Calculated properties

the reaction H₂O* + F* → HF* + OH* on Mo(321) precovered with 10.8 F per nm² (1.11 nm² of surface per periodic cell) was studied in RPBE//rev-vdW-DF2 (remark: not checked against measurements), where its reaction energy with each species adsorbed separately equals -0.13 eV.
The Lu–F complex (Lu_Hf–F_O) in monoclinic hafnium(IV) oxide (charge 0, on the O site with 3 Hf at 2.04 to 2.14 Å, atom: F with 2 Hf at 2.11 to 2.25 Å, 1 Lu at 2.22 Å and 3 O at 2.50 to 2.74 Å, part of the defect) was studied in r2SCAN meta-GGA, where its F Bader charge q (ground state) equals -0.80 e.